Simulation summary

pre-reactive complex for gas-phase ligand exchange between InH2(CH3) and AlH3 to form InH3 and AlH2(CH3), calculated as a singlet | ωB97X-D3(BJ) | r_Al–C (bond formed during the reaction) 4.04 Å | MBO of the Al–C bond that forms in the reaction 0.00
transition state of the gas-phase ligand exchange MoCp2Cl2 + AlH3 → MoHCpCl2 + AlH2Cp, reaction step 1 of 2 on the singlet potential energy surface | ωB97X-D3(BJ) | r_Al–C (bond formed during the reaction) 2.31 Å | MBO of the Al–C bond that forms in the reaction 0.39
the gas-phase protolysis Al(CH3)(OH)2 + H2O → Al(OH)3 + CH4 | ωB97X-D3(BJ) | r(Al–C) of the reacting bond in the first reactant 1.94 Å | Al-C Mayer BO (reacting bond, reactant 1) 1.10 | atomic charge of Al in the first reactant from Hirshfeld population analysis 0.66 e | separation between the H and O atoms of the second reactant's reacting bond 0.96 Å | Mayer's bond order for the reacting hydrogen-oxygen bond in the second-listed reactant 1.00
the reactant complex of the gas-phase ligand exchange Al(CH3)2Cl + Si(CH3)3(N(CH3)2) → Al(N(CH3)2)(CH3)Cl + Si(CH3)4, singlet | ωB97X-D3(BJ) | aluminum–carbon distance for the bond that the reaction cleaves 1.96 Å | Mayer bond order (MBO) of the Al–C bond cleaved during the reaction 1.10 | silicon–nitrogen distance for the bond that the reaction cleaves 1.83 Å | Mayer bond order (MBO) of the Si–N bond cleaved during the reaction 0.82 | r_Al–N (bond formed during the reaction) 2.04 Å | MBO of the Al–N bond that forms in the reaction 0.49
intermediate of the gas-phase ligand exchange Al(CH3)2Cl + Al(N(CH3)2)3 → Al(N(CH3)2)(CH3)Cl + Al(N(CH3)2)2(CH3), singlet, with both the reactant and the product bonds | ωB97X-D3(BJ) | aluminum–carbon distance for the bond that the reaction cleaves 2.10 Å | Mayer bond order (MBO) of the Al–C bond cleaved during the reaction 0.62 | aluminum–nitrogen distance for the bond that the reaction cleaves 1.96 Å | Mayer bond order (MBO) of the Al–N bond cleaved during the reaction 0.64 | r_Al–N (bond formed during the reaction) 1.92 Å | MBO of the Al–N bond that forms in the reaction 0.67
intermediate of the gas-phase ligand exchange Ru(MeCp)2 + AlCl3 → Ru(MeCp)Cl + Al(MeCp)Cl2, singlet, with both the reactant and the product bonds | ωB97X-D3(BJ) | r_Al–C (bond formed during the reaction) 2.05 Å | MBO of the Al–C bond that forms in the reaction 0.89
the product complex of the gas-phase ligand exchange TaH2(CH3)Cl2 + AlH3 → TaH3Cl2 + AlH2(CH3), singlet | ωB97X-D3(BJ) | r_Al–C (bond formed during the reaction) 1.95 Å | MBO of the Al–C bond that forms in the reaction 1.10